Calculated properties

GGA-PBEsol gives ReO3-type FeF$_{3}$ (Pm$\bar{3}$m) (under biaxial strain of +1.6% in the (001) plane) a calculated density of 3.166 g/cc, a nearest-neighbor distance averaged over all atoms of 1.942 angstrom, a shortest Fe–neighbor distance in the first coordination shell of 1.923 angstrom, a maximum distance from Fe to its first-shell neighbors of 1.961 angstrom and a strain perpendicular to the (001) plane of -0.379 %. In the lab, unstrained FeF3 (hexagonal) shows a density of 3.52 g/cm³. SevenNet-l3i5 (machine-learned potential) predicts that In3NAsSb (P3m1) (at 1 GPa) has a V/N of 26.0 Å^3/atom.